DFT results

lanthanum cobalt tin sulfide (La6CoSn2S14) (No. 143) by HSE -> theoretical band gap 3.03 eV
warwickite MgGaO(BO3) by r²SCAN -> electrons per atom (filled shells, Ga 4s) 0.5, band centre from the valence band top (filled shells, Ga 4s) -6.14 eV, electrons per atom (filled shells, Ga 4p) 0.7, band centre from the valence band top (filled shells, Ga 4p) -4.25 eV, electrons per atom (filled shells, B 2p) 1.0, band centre from the valence band top (filled shells, B 2p) -4.94 eV
Sr2Pt3CuZn4 intermetallic (No. 115) by r²SCAN -> interband ε2 (3 eV) 9.6, interband ε2 (5 eV) 4.3
NiPt(CN)6 (No. 225) by r²SCAN -> mean Bader basin volume (Ni) 8.5 Å³, mean Bader basin volume (Pt) 14.4 Å³, mean Bader basin volume (C) 11.0 Å³, mean Bader basin volume (N) 19.4 Å³
ScPdAu intermetallic (No. 107) by r²SCAN -> nearest neighbours (Sc–Pd) 2.81 Å, nearest neighbours (Pd–Au) 2.85 Å
barium manganese selenide (BaMnSe2) (No. 14) by r2SCAN+rVV10 -> distance to the next valence band of its spin 0.00 eV
Zr2Ti5Ni2Al intermetallic (No. 127) by r²SCAN -> plasma frequency 2.89 eV, rms Fermi velocity 2.51 ×10⁵ m/s, resistivity times mean free path 16.4 ×10⁻¹⁶ Ω m², lowest plasma frequency 1.54 eV, highest plasma frequency 4.50 eV, resistivity times mean free path along best axis 7.03 ×10⁻¹⁶ Ω m²
thorium osmium silicide (ThOs2Si2) (No. 139) by r²SCAN -> resistivity times mean free path along worst axis 20.1 ×10⁻¹⁶ Ω m²
LaPt3Sn intermetallic (No. 107) by r²SCAN -> shear modulus 42.4 GPa, Young's modulus 115 GPa, Poisson ratio 0.35, density 13.3 g/cm³, hydrostatic bulk modulus 130 GPa, universal anisotropy index 0.08
PdZn2In intermetallic (No. 194) by r²SCAN -> mean Bader basin volume (Pd) 19.5 Å³, mean Bader basin volume (Zn) 15.1 Å³, mean Bader basin volume (In) 19.2 Å³
cobalt silicide (Co3Si4) (No. 62) by r²SCAN -> unscreened plasma energy of free electrons 3.05 eV, least unscreened plasma energy over polarisations 1.89 eV, lowest plasmon 20.77 eV, sunlight absorbed by an opaque piece 53 %, daylight through a 10 nm film 25 %, width of hyperbolic range 0.08 eV
lanthanum gadolinium sulfide (LaGdS3) (No. 62) by r2SCAN shifted to the HSE06 gap -> refractive index at long wavelengths 2.62, electronic permittivity 6.87, refractive index at 589 nm 2.85, birefringence at long wavelengths 0.039, birefringence at 589 nm 0.049, onset of direct absorption at 1 per μm 2.42 eV
europium dysprosium sulfide (EuDy2S4) (No. 62) by r²SCAN -> electrons per atom (filled shells, Eu 5d) 1.3, electrons per atom (filled shells, Eu 4f) 6.9, band centre from the valence band top (filled shells, Eu 4f) -0.07 eV, electrons per atom (filled shells, Dy 5d) 1.8, electrons per atom (filled shells, S 3p) 4.7, band centre from the valence band top (filled shells, S 3p) -3.77 eV
C14H26N4O10 (No. 2) by HSE -> theoretical band gap 4.39 eV
Ta3Nb3Sn2 (Pmm2) by r²SCAN -> electrons per atom (filled shells, Ta 5d) 4.0, band centre from the Fermi level (filled shells, Ta 5d) -1.85 eV, electrons per atom (filled shells, Nb 4d) 4.3, band centre from the Fermi level (filled shells, Nb 4d) -1.83 eV, electrons per atom (filled shells, Sn 5s) 1.2, band centre from the Fermi level (filled shells, Sn 5s) -8.47 eV
Y3PdIn2Al3 intermetallic (No. 189) by r²SCAN -> bulk modulus 84 GPa